Within r²SCAN+rVV10, SrAl₂As₂ (R3̄m, rhombohedral) is found to have a crystallographic density D_x of 3.94 g/cm³, an energy relative to competing phases of 47 meV atom⁻¹ and a cohesive energy per atom of 3.93 eV/atom.
Ta₃H₂S₆ (Cmcm, orthorhombic) was studied in optB86b-vdW, where its ΔE_f equals -1.01 eV/atom.
Within r2SCAN, ThRu2Sn2 (I4/mmm) is found to have a ΔE_f of -0.35 eV/atom.
Within r²SCAN+rVV10 with independent particles and HSE06's gap, at 589 nm, InSn2Br5 (I4/mcm) is found to have a refractive-index anisotropy Δn at 589 nm (when below the direct energy gap) of 0.137 and a refractive index at 589 nm (for photon energies below the direct gap) of 2.65.
NbS₂Br₂ (C2/m, monoclinic) was studied in optB86b-vdW, where its volume equals 24.2 Å^3/atom.
Ru2GaAl3 (P4mm) was studied in r²SCAN+rVV10, where its crystallographic density D_x equals 7.15 g/cm³, its cohesive energy per atom equals 5.26 eV/atom and its DOS at the Fermi level equals 0.059 per eV per atom.
Within r²SCAN+rVV10, LaCu5PO (I4/mmm) is found to have a volume of 14.2 Å^3/atom.
Within PBE, Li₂LaAs₂ (P3̄m1, trigonal) is found to have a calculated E_g of 0.00 eV.
Within r2SCAN, Ba5Ga5Bi (P-6m2) is found to have a net magnetization of 0.00 μB/atom.
YMgPd2 (Fm-3m) was studied in PBEsol, where its intrinsic resistivity at 300 K equals 14.8 μΩ-cm.
Within r2SCAN, ordered Li₂Ge₀.₅Si₀.₅ (Amm2, orthorhombic) is found to have a crystallographic density D_x of 2.41 g/cm³, an energy relative to competing phases of 66 meV atom⁻¹, a cohesive energy per atom of 2.74 eV/atom and a DOS at the Fermi level of 0.20 per eV per atom.
Within r²SCAN+D4, HBO2 (Cmc21) is found to have a ΔE_f of -1.93 eV/atom. In the lab, (HBO2)3 (orthorhombic, Pnma) shows a formation enthalpy of -2368 kJ/mol.